DFT results

According to HSE06 on r2SCAN geometries, a Zn atom (bonded to 3 O; to 4 O without the defect; 2.92 Å from the defect) at an O vacancy holding one H (charge +1; as H on metal; the missing O was bonded to 1 In and 2 Zn; nearest metals Zn at 1.8 Å, In at 2.2 Å, Zn at 2.9 Å, Ga at 3.1 Å and Ga at 3.2 Å) in a-InGaZnO<sub>4</sub> (low density, 5.24 g/cc) (remark: such values missed their lab check; a learned potential made the glass) has a ⁶⁷Zn quadrupole coupling constant (C_Q) of 53.3 MHz.

At the r2SCAN+rVV10 with HSE06 band edges level, a Ti interstitial in zinc-blende InAs (remark: a lower state may be missing; a further charge may be stable; this method missed its lab check) shows an upper limit of the stable charge-state range of 3 e and a minimum stable charge state of 1 e.

According to r2SCAN+rVV10//rev-vdW-DF2, Cl transfer from adsorbed Al(CH<sub>3</sub>CH(CH<sub>2</sub>)CH<sub>3</sub>)2Cl to the Al-terminated RuAl(100) surface to leave adsorbed Al(CH<sub>3</sub>CH(CH<sub>2</sub>)CH<sub>3</sub>)2 (remark: this method puts whole depositions too far uphill) has a reaction energy at infinite separation of the adsorbed species of 0.61 eV.

According to ωB97X-D3(BJ), the transition state for the gas-phase ligand-exchange reaction Co(CH<sub>2</sub>CHCH<sub>2</sub>)(CO)<sub>3</sub> + Al(CH<sub>3</sub>)<sub>2</sub>Cl → CoCl(CO)<sub>3</sub> + Al(CH<sub>2</sub>CHCH<sub>2</sub>)(CH<sub>3</sub>)<sub>2</sub> (step 1 of the 2-step singlet mechanism) has a magnitude of ν<sub>imag</sub> of 42 cm^-1 and a Hirshfeld charge of the first reactant fragment of 0.20 e.

At the optB88-vdW//r2SCAN+rVV10 level, the reaction [S]* + HfCp2Cl2 → Cl* + [S]Hf(C5H5)2Cl* (HfCp2Cl2 = dichlorobis(cyclopentadienyl)hafnium) at a full inhibitor layer of butanethiol (bound by BuSH → C4H9* + S* + ½ H2; 2.7 per nm²) on bare W(110) (1.48 nm² cell) (remark: not checked against measurements; the separated products may be too high) shows a reaction energy from the separated reactants to the separated products of 3.56 eV.

According to transition-state theory on optB88-vdW//r2SCAN+rVV10, the reaction O-H* + MoO2Cl2 → O-MoO2Cl* + HCl at a full inhibitor layer of (dimethylamino)trimethylsilane (bound by SiMe3(NMe2) + H* → SiC3H9* + C2H7N; 2.7 per nm²) on amorphous Al2O3 with 7.2 OH per nm² (1.11 nm² cell, gas at 10 Pa) (remark: not checked against measurements; one patch of a glass that a learned potential made; the slab has a lower form; with estimated vibrations) has an Arrhenius activation energy of the surface reaction starting from the adsorbed state at 400 °C of 0.70 eV, a log10 of the first-order rate constant for reaction of the adsorbed species, in s⁻¹, at 400 °C of 6.5, a log10 of the rate constant of the reverse reaction in s⁻¹ at 400 °C of 12.1 and a log10 of the reaction probability at 400 °C of -5.2.

At the r2SCAN with HSE06 band edges level, Na on Ta's site in B-Ta2O5 (space group C2/c) (in the growth that favours it most, with chemical potentials relative to the elements of -3.26 eV for Na and -8.07 eV for Ta) (remark: not checked against measurements) shows a defect formation energy at mid-gap of 4.13 eV.

At the r2SCAN-D4//ωB97X-D3(BJ) level, the post-reaction complex for the gas-phase ligand metathesis In(CH<sub>3</sub>)<sub>3</sub> + BCl<sub>3</sub> → In(CH<sub>3</sub>)<sub>2</sub>Cl + BCl<sub>2</sub>CH<sub>3</sub> (spin singlet) (remark: not checked against measurements) shows a H − H(separated reactants) at 298 K of -154.5 kJ mol⁻¹.

According to PBE0-D3(BJ), gaseous SiMe2 has a Si-C bond length (central atom to ligand) of 1.896 Å, an IAO charge on the central Si of 0.58 e and a QTAIM charge on the central Si of 1.42 e.

At the HSE06 ΔSCF on r2SCAN+rVV10 geometries level, a surface O atom (bonded to 2 H and Hf; donating an H bond to O; 0.2 Å above the adsorbate-free surface's top heavy atom) beside intact adsorbed (3-aminopropyl)triethoxysilane on (-111)-oriented monoclinic HfO<sub>2</sub> after surface hydroxylation (2.3 × 10¹⁴ terminal and 2.3 × 10¹⁴ bridging OH groups/cm²) (coverage 0.76 × 10¹⁴ cm⁻²) (remark: its lab check passed, but had no case like this; partly dissociated, with a bond stretched by over 18%; a bond of the surface opens) shows an E<sub>B</sub>(O 1s) (adsorbate-free surface E<sub>vac</sub> = 0, calibrated to one experimental line) of 539.00 eV and a ΔBE(O 1s) vs. the substrate peak of 3.80 eV.

According to harmonic transition-state theory on RPBE//rev-vdW-DF2, the dissociation of SiCl<sub>3</sub>N(C(CH<sub>3</sub>)(NCH(CH<sub>3</sub>)<sub>2</sub>))(CH(CH<sub>3</sub>)<sub>2</sub>)* into SiCl<sub>2</sub>N(C(CH<sub>3</sub>)(NCH(CH<sub>3</sub>)<sub>2</sub>))(CH(CH<sub>3</sub>)<sub>2</sub>)* and Cl* on the Si-terminated NiSi<sub>2</sub>(111) surface (remark: the saddle is mainly another motion than the bond's breaking) has a log₁₀(k_−1/s⁻¹), reverse step, per site with θ = 1 for each reacting adsorbate, T = 300 °C of -5.5 and a log₁₀ of the surface reaction probability per collision from the gas phase at 300 °C of -28.5.

At the ωB97M-V/SMD//B3LYP-D4 level, the aqueous cleavage of the Si-O bond of SiF2-O in the ring SiF2O(SiH2O)4 (a cluster model of SiO2) by HF with H3O⁺ (3 additional explicit water molecules, 1 M preassociated etchant, associative pathway) (remark: this method missed its lab check; the change with temperature is unreliable) shows a Gibbs free energy of activation ΔG‡ at 80 °C for the greatest climb from the reactants or any previously reached minimum of 65.3 kJ mol⁻¹ and a log10(k<sub>Eyring</sub>/s⁻¹) per bond at 80 °C with 1 mol/L pre-associated etchant of 3.2.

At the r2SCAN meta-GGA level, germanium at the [1-10] tilt Σ3 (112) symmetric coincidence-site-lattice grain boundary in BCC Mo (one segregated atom for every 0.73 nm² of boundary) (remark: only its sign was checked against measurements) shows a Rice-Wang change in work of separation per solute atom, solute at its most stable site on either fracture surface (negative if embrittling) of -1.69 eV and a change in work of separation per area, solute in the most favourable surface site on either side of the fracture of -0.37 J/m2.

According to ωB97X-D3(BJ), the gas-phase ligand exchange ScCl3 + SiH(CH3)3 → ScHCl2 + SiCl(CH3)3 has a d(Sc–H) of the new bond in the first product of 1.79 Å, a Mayer bond order of the first product's new scandium–hydrogen bond of 0.96, a partial atomic charge (Hirshfeld) on Sc in product 1 of 0.71 e, a Si–Cl internuclear separation for the new bond in the second-listed product of 2.08 Å, a Si-Cl Mayer BO (bond formed, product 2) of 1.09 and a q(Si) (Hirshfeld, second product) of 0.39 e.

At the r2SCAN meta-GGA level, Cl substituting for Si at the coincidence interface of tetragonal WSi2(110) with N-terminated TiN(111) (one solute atom per 0.71 nm², matched at 4:9 surface cells, rotated by 0.2°, TiN strained by 1.2% and 0.4%) (remark: this method missed its lab check; an idealized interface, with no sites tried inside the TiN) shows a change in ideal work of separation per segregant atom, Rice-Wang thermodynamic model, segregant on the WSi<sub>2</sub> fracture surface (negative if embrittling) of -3.81 eV and a shift in the work of separation per unit interface area due to segregation, for cleavage leaving the solute on WSi<sub>2</sub> of -0.86 J/m2.

At the RPBE//rev-vdW-DF2 level, Ti(HCl)(NH<sub>2</sub>)Cl<sub>3</sub> adsorbed on the N/Ti termination of TiN(100) (remark: the same calculation in rev-vdW-DF2 missed its lab check) shows a formation energy referenced to solid Ti and gas-phase HCl, NH<sub>3</sub> and H<sub>2</sub> of -6.00 eV.

At the transition-state theory on r2SCAN+rVV10 level, the reaction [C4H7O2]* + Ru(EtCp)2 → EtCp* + [C4H7O2]Ru(EtCp) (Ru(EtCp)2 = bis(ethylcyclopentadienyl)ruthenium) at a full inhibitor layer of butanoic acid (bound by nPrCOOH + NH2* → C4H7O2* + NH3; 4.3 per nm²) on a-Si<sub>3</sub>N<sub>4</sub> surface bearing 4.3 NH<sub>2</sub> groups and 4.3 NH groups per nm² (A = 1.16 nm², P = 10 Pa) (remark: not checked against measurements; from a constrained structure, not a true saddle; its edge-sharing tetrahedra may be unusually reactive; one patch of a glass that a learned potential made; the final products' energy is unknown; the slab has a lower form; with estimated vibrations) shows a log₁₀ of the net reaction rate per surface site (s⁻¹) at 150 °C, side reactions ignored of -91.1, a log₁₀ of the net reaction rate per surface site (s⁻¹) at 250 °C, side reactions ignored of -74.0 and a log₁₀ of the net reaction rate per surface site (s⁻¹) at 350 °C, side reactions ignored of -62.3.

At the HSE06 hybrid DFT level, B incorporated on the Al sublattice neighboring B incorporated on the Al sublattice in wurtzite AlN (space group P6<sub>3</sub>mc, #186) (most stable geometry for each charge state) (remark: the pair may not be bound; not checked against measurements) shows an Ω<sub>rel</sub> at q = 0 of -20.5 Å³, a biaxial strain coefficient of the formation energy, (001) plane, tensile strain positive, charge state q = 0 of 410 meV/%, a lowest slope of formation energy vs. tensile strain among defect orientations, uniaxial stress along [100], charge 0 of 143 meV/% and a strain derivative of the defect formation energy for uniaxial stress along [100] (tensile strain positive), charge state 0, maximum over defect orientations of 147 meV/%.

According to B3LYP-D4/C-PCM with no outer waters, C<sub>2</sub>H<sub>4</sub>NO<sub>2</sub>⁻ dissolved in water (singlet; ligand, in any protonation state: glycinate) has a bond length r(N-H) at the H bearing the most positive charge of 1.021 Å and a zero-point vibrational energy (ZPVE) of 174.2 kJ mol⁻¹.

According to LC-ωPBE-D3(BJ)/SMD//B3LYP-D4 with no outer waters, the ligand exchange [Cu(H<sub>2</sub>O)<sub>6</sub>]²⁺ + C<sub>3</sub>H<sub>5</sub>O<sub>3</sub>⁻ ⇄ [Cu(C<sub>3</sub>H<sub>5</sub>O<sub>3</sub>)(H<sub>2</sub>O)<sub>4</sub>]⁺ + 2 H<sub>2</sub>O in aqueous medium (ligand, in any protonation state: L-lactate) (remark: the same calculation in ωB97M-V/SMD missed its lab check; the method's mean absolute error on like measurements is 8.8 log units) has a binding constant expressed as log10 K at 25 °C of 9.6.

According to transition-state theory on optB88-vdW//r2SCAN+rVV10, MoO2Cl2 adsorbed on a full inhibitor layer of (dimethylamino)trimethylsilane (bound by SiMe3(NMe2) → SiC5H14N* + ½ H2; 1.8 per nm²) on Pt(111) (clean surface) (A = 1.67 nm², P = 10 Pa) (remark: not checked against measurements; with estimated vibrations) has a log10 of the equilibrium site occupancy (fraction of sites) by the intact molecule at 400 °C, neglecting reactions of -7.9.

At the r2SCAN meta-GGA level, V_O with added Cl near the a-HfO<sub>2</sub>/a-InGaZn<sub>4</sub>O<sub>7</sub> interface (0.6 Å into the a-InGaZn<sub>4</sub>O<sub>7</sub> from interface 1) (remark: one site in one model; shallow levels aren't counted) shows an equilibrium charge state over the entire bandgap of amorphous InGaZn<sub>4</sub>O<sub>7</sub> of 1 e.

At the ωB97M-V without VV10//ωB97X-D3(BJ) level, gaseous CrO2I2 (name: diiododioxochromium) shows a molecular dipole moment of 1.31 D.

According to HSE06 on r2SCAN geometries, one Mo interstitial in carbon-doped oxide (SiCOH) with one in four bridges being CH<sub>2</sub> (q = +3, E<sub>F</sub> = E<sub>g</sub>/2 above the VBM, average of the lowest-energy sites of all cells) (remark: not checked against measurements; the glass is a bond-switching model) has a solution energy with a gas-phase Mo atom as reference of 3.87 eV.